Task: estimate the PBEsol+D4 result for BrCl (space group Cmcm, #63) (ε_biax = +1% in the (100) plane) (remark: doubtful: it relaxed to a cell whose proportions differ from the given one's by over 8%; without LO-TO splitting).
Answer: ω_max(Γ) 283 cm^-1

Q: What does WC give for Sn3N4 (space group R-3m, #166) (remark: without LO-TO splitting)?
A: The ω_max(Γ) is 617 cm^-1.